Calculations on an O vacancy defect in BaAg₂O₂ in No. 141 with r²SCAN with HSE06 band edges yield a zero-phonon transition energy for electron capture by the q = +1 defect of 1.90 eV, a lattice reorganization energy λ (e⁻ capture, initial q = +1) of 0.35 eV, a ⟨ħω⟩ (e⁻ capture, initial q = +1) of 32 meV, a lower bound to the Huang-Rhys S factor for electron capture at a centre in charge state +1 of 11.1, a classical ΔEb for nonradiative electron capture at charge +1 of 1.70 eV and an Eem (radiative e⁻ capture, initial charge +1) of 1.55 eV.